Relaxed structures from a DFT study of the reaction Si2Cl6* → SiCl2SiCl3* + Cl* on Si-terminated tetragonal MoSi2(112) precovered with 3.0 (Cp) per nm²

They can include metastable forms and reference structures, such as a clean host or a free molecule. Learned potentials proposed many of the starting structures, and made any amorphous part.

A slab (C25H25Mo32Si80), relaxed in rev-vdW-DF2 with the first 64 atoms held:
162
Lattice="12.8556 0 0 -0.0108 12.8556 0 0 0 30" pbc="T T F"
Si 0.033 0.033 6
Si 6.461 0.033 6
Si 3.244 3.247 6
Si 9.672 3.247 6
Si 0.028 6.461 6
Si 6.456 6.461 6
Si 3.239 9.675 6
Si 9.667 9.675 6
Si 4.03 0.817 6.673
Si 10.458 0.817 6.673
Si 0.814 4.031 6.673
Si 7.242 4.031 6.673
Si 4.025 7.245 6.673
Si 10.453 7.245 6.673
Si 0.808 10.459 6.673
Si 7.236 10.459 6.673
Mo 1.63 1.631 7.321
Mo 8.058 1.631 7.321
Mo 4.841 4.845 7.321
Mo 11.269 4.845 7.321
Mo 1.624 8.059 7.321
Mo 8.052 8.059 7.321
Mo 4.836 11.273 7.321
Mo 11.263 11.273 7.321
Si 5.657 2.445 7.968
Si 12.085 2.445 7.968
Si 2.44 5.659 7.968
Si 8.868 5.659 7.968
Si 5.652 8.873 7.968
Si 12.079 8.873 7.968
Si 2.435 12.087 7.968
Si 8.863 12.087 7.968
Si 0.015 0.015 8.641
Si 6.443 0.015 8.641
Si 3.226 3.229 8.641
Si 9.654 3.229 8.641
Si 0.01 6.443 8.641
Si 6.438 6.443 8.641
Si 3.221 9.657 8.641
Si 9.649 9.657 8.641
Mo 4.042 0.829 9.289
Mo 10.47 0.829 9.289
Mo 0.826 4.043 9.289
Mo 7.253 4.043 9.289
Mo 4.037 7.257 9.289
Mo 10.465 7.257 9.289
Mo 0.82 10.471 9.289
Mo 7.248 10.471 9.289
Si 1.642 1.643 9.937
Si 8.069 1.643 9.937
Si 4.853 4.857 9.937
Si 11.281 4.857 9.937
Si 1.636 8.071 9.937
Si 8.064 8.071 9.937
Si 4.847 11.285 9.937
Si 11.275 11.285 9.937
Si 5.639 2.427 10.609
Si 12.066 2.427 10.609
Si 2.422 5.641 10.609
Si 8.85 5.641 10.609
Si 5.633 8.855 10.609
Si 12.061 8.855 10.609
Si 2.417 12.069 10.609
Si 8.845 12.069 10.609
Mo 0.013 0.016 11.249
Mo 6.441 0.015 11.244
Mo 3.229 9.653 11.25
Mo 9.656 9.659 11.241
Mo 3.224 3.233 11.265
Mo 9.654 3.229 11.268
Mo 0.012 6.449 11.267
Mo 6.44 6.453 11.258
Si 4.02 7.244 11.843
Si 0.8 10.451 11.842
Si 7.229 10.45 11.835
Si 4.024 0.812 11.858
Si 10.456 0.815 11.862
Si 0.817 4.02 11.87
Si 7.24 4.03 11.867
Si 10.447 7.245 11.861
Si 11.263 4.841 12.739
Si 1.625 8.057 12.742
Si 4.821 11.288 12.746
Si 11.251 11.291 12.741
Si 1.628 1.636 12.773
Si 8.06 1.633 12.755
Si 4.859 4.835 12.757
Si 8.069 8.064 12.75
Mo 5.635 2.415 13.132
Mo 12.055 2.424 13.142
Mo 8.848 5.633 13.148
Mo 2.393 12.053 13.131
Mo 8.818 12.051 13.135
Mo 2.411 5.619 13.17
Mo 5.617 8.832 13.183
Mo 12.039 8.843 13.166
Si 0.013 0.066 13.84
Si 6.427 0.067 13.828
Si 3.227 9.666 13.847
Si 9.667 9.678 13.846
Si 3.243 3.233 13.861
Si 9.677 3.252 13.876
Si 6.496 6.431 13.864
Si -0.004 6.463 13.854
Si 4.027 7.136 14.304
Si 0.768 10.447 14.297
Si 7.173 10.48 14.285
Si 3.952 0.796 14.454
Si 10.389 0.797 14.453
Si 7.229 3.97 14.464
Si 0.669 4.084 14.483
Si 10.36 7.249 14.475
H 4.182 12.119 16.293
H 10.657 12.146 16.257
C 3.957 0.341 16.366
C 10.366 0.351 16.357
C 7.09 3.944 16.417
C 0.83 4.008 16.419
H 4.847 4.304 16.355
C 10.342 7.543 16.43
H 8.109 0.069 16.532
H 1.104 2.943 16.543
H 8.159 8.198 16.464
H 1.696 0.198 16.633
H 7.111 2.862 16.615
C 9.201 8.463 16.635
C 5.817 4.647 16.71
H 2.881 4.939 16.76
H 10.247 6.522 16.822
H 12.545 7.951 16.805
C 11.525 8.329 16.828
C 9.007 0.537 16.933
H 11.456 3.889 16.864
C 2.631 0.649 16.965
H 5.988 1.13 17.004
C 1.822 4.941 17.004
H 12.327 1.229 17.111
C 12.4 4.393 17.06
H 9.174 4.468 17.15
C 8.118 4.735 17.123
C 9.688 9.675 17.06
C 4.912 1.144 17.16
C 11.249 1.146 17.24
C 11.125 9.589 17.18
H 9.091 10.562 17.276
C 6.092 5.759 17.455
H 11.78 10.403 17.492
C 7.516 5.803 17.724
H 5.366 6.497 17.798
C 12.629 5.434 17.907
C 1.184 5.78 17.867
C 9.098 1.373 18.005
C 2.805 1.571 17.955
C 4.218 1.884 18.072
C 10.488 1.752 18.195
H 8.014 6.574 18.312
H 1.647 6.584 18.44
H 11.884 5.942 18.52
H 8.271 1.716 18.628
H 2.021 2.015 18.568
H 4.641 2.606 18.77
H 10.852 2.423 18.972
